| compound | space group | system | theory | second-order elastic constant C33 [GPa] | second-order elastic constant C44 [GPa] | elastic strain energy [meV per atom] | mean in-plane stress σ∥ (positive = tensile) [GPa] | Poisson's ratio (Hill) | polycrystalline longitudinal elastic wave velocity vl [km/s] |
|---|---|---|---|---|---|---|---|---|---|
| YGaN2 | P3m1 | -1% biaxial strain in the (0001) plane | PBEsol | 197.8 | 23.99 | 1.620 | -1.626 | 0.377 | 5.838 |